Q: What does LDA give for Zr3Ga2 (space group P4/mbm)?
A: The DOS within ~0.2 eV of E_F is 1.058 states/eV per atom.

Q: What does MACE-MPA-0 (machine-learned potential) give for CrMoN₂ (space group P3m1)?
A: The single-crystal elastic constant C44 is 158.4 GPa and the Poisson's ratio (Voigt–Reuss–Hill average) is 0.297.

Q: What does PBE give for Ge₅Si₂C(112̄0) surface (space group P3m1) (film thickness 9.4 Å)?
A: The CBM depth below vacuum is 4.3 eV.

Q: What does PBEsol give for the (010) surface of Mg3Cd2O5 (space group Immm) (8.9 Å film)?
A: The mean distance to the closest neighbouring atom is 2.152 angstrom, the slab thickness between the outermost nuclei is 6.861 angstrom and the minimum distance between any two atoms is 2.083 angstrom.